Simulation summary

We ran r2SCAN on PKU-5 (Al4B6O15) and found that its hole Fröhlich polaron binding energy is 594 meV and its Fröhlich binding energy for electrons is 203 meV.
We ran r2SCAN on BaCu$_2$Se$_2$ (Pnma, #62) and found that its hole Fröhlich polaron binding energy is 21 meV and its Fröhlich binding energy for electrons is 13 meV.
We ran r2SCAN on mullite-type Al$_4$Bi$_2$O$_9$ and found that its hole Fröhlich polaron binding energy is 260 meV and its Fröhlich binding energy for electrons is 134 meV.
When wurtzite MgTe (P63mc) is calculated with r2SCAN, the hole Fröhlich polaron binding energy is 47 meV and the Fröhlich binding energy for electrons is 20 meV.
We ran r2SCAN on AgZn2AlTe4 (I-42m) and found that its hole Fröhlich polaron binding energy is 12 meV and its Fröhlich binding energy for electrons is 6 meV.
We ran r2SCAN on AgAsS$_2$ (R$\bar{3}$, #148) and found that its hole Fröhlich polaron binding energy is 34 meV and its Fröhlich binding energy for electrons is 38 meV.
We ran r2SCAN on Cu$_3$La$_3$Sb$_4$ (I$\bar{4}$3d, #220) and found that its hole Fröhlich polaron binding energy is 4 meV and its Fröhlich binding energy for electrons is 2 meV.
When BaCuS$_3$Y (Cmcm, #63) is calculated with r2SCAN, the hole Fröhlich polaron binding energy is 61 meV and the Fröhlich binding energy for electrons is 50 meV.
When arsenopyrite-type RuSSb is calculated with r2SCAN, the hole Fröhlich polaron binding energy is 10 meV and the Fröhlich binding energy for electrons is 15 meV.
When 1T-ZrS2 (P-3m1) is calculated with r2SCAN, the hole Fröhlich polaron binding energy is 69 meV and the Fröhlich binding energy for electrons is 56 meV.
When rock-salt MgS (Fm$\bar{3}$m, #225) is calculated with r2SCAN, the hole Fröhlich polaron binding energy is 121 meV and the Fröhlich binding energy for electrons is 67 meV.
When AuCsSe$_3$ (C2/c, #15) is calculated with r2SCAN, the hole Fröhlich polaron binding energy is 12 meV and the Fröhlich binding energy for electrons is 9 meV.